HSE run on monoclinic HfO₂ (P2₁/c), point defect Wᵢ, net spin 1 μB at charge +3 and 0 μB at charge +2 (remark: such values missed their lab check) finished: lattice relaxation energy in charge state +3, starting from the relaxed structure of charge state +2 = 0.87 eV, Huang–Rhys factor on the q = +3 potential energy surface, starting from the q = +2 structure = 25, effective phonon frequency ħΩ for charge state +3 in the +3/+2 configuration coordinate diagram = 28 meV, lattice relaxation energy in charge state +2, starting from the relaxed structure of charge state +3 = 0.84 eV, Huang–Rhys factor on the q = +2 potential energy surface, starting from the q = +3 structure = 24, effective phonon frequency ħΩ for charge state +2 in the +3/+2 configuration coordinate diagram = 27 meV
HSE run on 3C-SiC (F-43m), Be on Si's site, net spin 2 μB at charge 0 and 1 μB at charge -1 (remark: the spin is unsure; from an extrapolated curve; such values missed their lab check) finished: lattice relaxation energy in charge state 0, starting from the relaxed structure of charge state -1 = 0.35 eV, Huang–Rhys factor on the q = 0 potential energy surface, starting from the q = -1 structure = 6.1
DD-r2SCAN run on MgO (Fm-3m), Os on Mg's site, net spin 0 μB at charge 0 and 1 μB at charge -1 (remark: such values missed their lab check) finished: lattice relaxation energy in charge state 0, starting from the relaxed structure of charge state -1 = 1.94 eV, Huang–Rhys factor on the q = 0 potential energy surface, starting from the q = -1 structure = 31, effective phonon frequency ħΩ for charge state 0 in the 0/-1 configuration coordinate diagram = 57 meV, effective phonon frequency ħΩ for charge state -1 in the 0/-1 configuration coordinate diagram = 55 meV, 0 K emission peak width (FWHM) for capture of a VBM hole by the -1 charge state = 0.78 eV
DD-r2SCAN run on beta-Si₃N₄, point defect Taᵢ, net spin 2 μB at charge +1 and 1 μB at charge 0 (remark: such values missed their lab check) finished: lattice relaxation energy in charge state +1, starting from the relaxed structure of charge state 0 = 0.69 eV, Huang–Rhys factor on the q = +1 potential energy surface, starting from the q = 0 structure = 9.6, effective phonon frequency ħΩ for charge state +1 in the +1/0 configuration coordinate diagram = 60 meV, lattice relaxation energy in charge state 0, starting from the relaxed structure of charge state +1 = 0.63 eV, Huang–Rhys factor on the q = 0 potential energy surface, starting from the q = +1 structure = 9.2, effective phonon frequency ħΩ for charge state 0 in the +1/0 configuration coordinate diagram = 56 meV
DD-r2SCAN run on Si, B_Si–Mnᵢ center, net spin 5 μB at charge +1 and 4 μB at charge 0 (remark: such values missed their lab check) finished: lattice relaxation energy in charge state +1, starting from the relaxed structure of charge state 0 = 0.08 eV, Huang–Rhys factor on the q = +1 potential energy surface, starting from the q = 0 structure = 2.8, effective phonon frequency ħΩ for charge state +1 in the +1/0 configuration coordinate diagram = 28 meV, lattice relaxation energy in charge state 0, starting from the relaxed structure of charge state +1 = 0.07 eV, Huang–Rhys factor on the q = 0 potential energy surface, starting from the q = +1 structure = 2.6, effective phonon frequency ħΩ for charge state 0 in the +1/0 configuration coordinate diagram = 28 meV